First-principles data

Cl on an Al site at the Σ7 (321)[1̄11] symmetric tilt grain boundary of CsCl-structured NiAl, substituted for Al where the boundary is most open, one solute atom per 0.92 nm² of grain boundary
functional: r2SCAN meta-GGA
remark: not checked against measurements
energy change on moving the solute from a substitutional site in bulk NiAl to the segregation site: -1.28 eV